Computed values

Q: What does BEEF-vdW on rev-vdW-DF2 geometries give for an ordered monolayer of the carboxylic acid C9H18O2 (R-COOH → RCOO* + ½ H2, R = octyl) on clean Rh(111) (Γ = 4.02 molecules nm⁻², 1/cell) (remark: not checked against measurements)?
A: The reaction energy per molecule (from the uncoated surface and the gas, negative if favourable) is -1.07 eV and the work function of the uncoated surface is 5.35 eV.

Q: What does r2SCAN+rVV10 on rev-vdW-DF2 geometries give for an ordered monolayer of the sulfonic acid C8H18O3S (R-SO3H → RSO3* + ½ H2, R = octyl) on bare Pt(111) (4.28 molecules per nm², 2 per cell) (remark: not checked against measurements; includes a rearrangement of the surface)?
A: The reaction energy per molecule (from the uncoated surface and the gas, negative if favourable) is -1.36 eV.